Computed values

Crystal	Space group	System	Theory	Bulk modulus [GPa]	observed
SiCl3	R-3	-	HSE06+D3	5	-
rhombohedral HgS	R3m	-	DFT-PBEsol	60	HgS (cinnabar): bulk modulus = 19.4 GPa (isothermal, powder XRD)
tetragonal Pt₉Co₂Mn	P4/mmm	-	DFT (r2SCAN)	239	-
orthorhombic LiNaSe	Cmme	-	DFT-PBEsol	21	-
trigonal Nb₃TiSi₂Sn₂	P3m1	-	PET-OMAD-S (machine-learned potential)	121	-
orthorhombic AuTa₃	Cmmm	at 8 GPa	hybrid DFT (HSE06)	236	-
Mo4Ag	I4/m	-	EAM (force field)	191	-
Ba2AlNbO6	Fm-3m	-	vdW-DF2	148	-